| compound | symmetry | case | method | remark | solute–vacancy binding enthalpy at 0 K (positive when the pair is bound) [eV] |
|---|---|---|---|---|---|
| cubic trinickel silicide | Pm-3m | molybdenum diffusion by exchange with a vacancy, replacing nickel, with a nickel-site vacancy as its partner | r²SCAN | not checked against measurements | 0.32 |
| TiSi2 | Fddd | Bi migration by the vacancy mechanism, on Si's site, paired with a vacancy of Si, axes a < b < c | r²SCAN | not checked against measurements | 0.77 |
| tetragonal dititanium nitride | P42/mnm | rhenium diffusion by exchange with a vacancy, replacing titanium, with a titanium-site vacancy as its partner | optB86b-vdW on r2SCAN geometries | not checked against measurements | 0.35 |
| trigonal Ni2Al3 | P-3m1 | magnesium diffusion by exchange with a vacancy, begun from Mg on an Ni site and an Ni vacancy, lowest pair configuration with Mg relocated to an Al site | optB86b-vdW on r2SCAN geometries | not checked against measurements; the host rearranges differently round the pair and the lone vacancy | 0.44 |
| cubic zirconium carbide | Fm-3m | silver diffusion by exchange with a vacancy, replacing carbon, with a carbon-site vacancy as its partner | optB86b-vdW on r2SCAN geometries | not checked against measurements | 0.14 |
| cubic ScAl | Pm-3m | ruthenium diffusion by exchange with a vacancy, begun from Ru on an Sc site and an Sc vacancy, lowest pair configuration with Ru relocated to an Al site | r²SCAN | not checked against measurements; may not be converged with the cell's size; the host rearranges differently round the pair and the lone vacancy | 0.24 |
| cubic Mo3Al | Pm-3n | scandium diffusion by exchange with a vacancy, replacing molybdenum, with a molybdenum-site vacancy as its partner | r²SCAN | not checked against measurements | 0.79 |
| hexagonal niobium disilicide | P6222 | cadmium diffusion by exchange with a vacancy, replacing silicon, with a silicon-site vacancy as its partner | PBEsol on r2SCAN geometries | not checked against measurements | 0.21 |
| Ta2N | P-31m | In migration by the vacancy mechanism, on Ta's site, paired with a vacancy of Ta | r²SCAN | not checked against measurements | 0.44 |
| cubic RuTi | Pm-3m | gold diffusion by exchange with a vacancy, replacing ruthenium, with a ruthenium-site vacancy as its partner | PBEsol on r2SCAN geometries | not checked against measurements | 0.24 |
| hexagonal tantalum nitride | P-62m | platinum diffusion by exchange with a vacancy, replacing tantalum, with a tantalum-site vacancy as its partner | PBEsol on r2SCAN geometries | not checked against measurements; may not be converged with the cell's size | -0.02 |
| tetragonal niobium trialuminide | I4/mmm | sodium diffusion by exchange with a vacancy, replacing aluminum, with an aluminum-site vacancy as its partner | optB86b-vdW on r2SCAN geometries | not checked against measurements | -0.09 |